Compound & Space group & Case & Theory & Remark & Result \\
\hline
bridgmanite (MgO3Si) & Pnma, No. 62 & point defect Vac(Mg) & DFT-HSE06 & further charges may be stable & (3+/2+) level relative to the valence band maximum 0.11 eV; (3+/2+) level's depth below the conduction band minimum 7.82 eV; (2+/2-) level relative to the valence band maximum 1.35 eV; (2+/2-) level's depth below the conduction band minimum 6.59 eV \\
BaLa2Cr2TiO9 & Cmmm & (111) surface, ending in O (out of BaTiO) over half a plane of O, LaCr (out of LaCrO) and 2 O, from the bulk band edges & r2SCAN+U & - & ionization potential (IP) 5.21 eV \\